Simulation summary

the BaNiSb(0 0 1) surface [P213, no. 198] (10.2-Å-thick slab) was studied in HSE06, where its density of states within about 0.2 eV of the Fermi level equals 0.475 states/eV per atom.
Within vdW-DF3-opt2, a Ta-for-Nb substitution (site 1 of 2) in Nb2WMo4 [R3m, no. 160] (1 in every 8 substituted) is found to have a density of states within about 0.4 eV of the Fermi level of 0.524 states/eV per atom.